DFT results

DFT-PBE gives the (010) face of orthorhombic Si$_{4}$TaW (Cmmm, orthorhombic) (8.0 Å film) a work function of 4.39 eV. DFT-PBEsol predicts that Ge substituting for Ga (site 1 of 4) in a sheet of In2Ga4SeS5 (1 in 12) (remark: doubtful) has a work function of 4.70 eV. optB88-vdW predicts that a sheet of Ti3SnS8 (P-3m1) (1 layer) has a work function of 6.49 eV. DFT-PBEsol predicts that a (100) film of Pt3Au2Cu (about 9 Å thick (on the ordered crystal's own axes), with Ag for the outermost Au) has a work function of 4.91 eV. DFT-r2SCAN gives the (001) face of monoclinic GePtRuSi (P2$_{1}$, monoclinic) (9.9 Å film) a work function of 4.48 eV. DFT-PBEsol predicts that the (001) face of monoclinic GeRu$_{2}$Si (P2$_{1}$, monoclinic) (9.5 Å film) has a work function of 4.64 eV. DFT (LDA) predicts that an atomically thin sheet of trigonal PtSeTe (P3m1, trigonal) (2 layers) (remark: doubtful) has a work function of 4.23 eV. DFT (LDA) predicts that the (010) face of orthorhombic O$_{4}$TiW (Cmmm, orthorhombic) (13.7 Å film) has a work function of 5.15 eV. DFT-r2SCAN gives the (110) face of tetragonal As$_{4}$Ta$_{5}$ (I4/m, tetragonal) (20.8 Å film) a work function of 4.02 eV. DFT-PBE gives the (010) face of orthorhombic ReTi (Cmmm, orthorhombic) (4.6 Å film) a work function of 4.70 eV. DFT-PBE gives the (11$\bar{2}$0) face of trigonal AlN$_{2}$W (P3m1, trigonal) (7.5 Å film) a work function of 3.59 eV. DFT (LDA) gives the (010) face of orthorhombic O$_{5}$RuW (Amm2, orthorhombic) (3.9 Å film) a work function of 6.00 eV. WC predicts that the (101) face of tetragonal BaNi$_{2}$P$_{2}$ (I4/mmm, tetragonal) (3.8 Å film) has a work function of 4.11 eV. DFT-PBE predicts that the (010) surface of VNbO4 (P21/c) (9.4 Å film) has a work function of 5.24 eV. DFT-PBEsol predicts that the (001) face of orthorhombic CoNi$_{2}$Si$_{6}$ (Immm, orthorhombic) (17.0 Å film) has a work function of 4.85 eV. DFT-PBEsol gives the (0001) surface of Mo3InSe3 (P63/m) (9.0 Å film) a work function of 4.47 eV.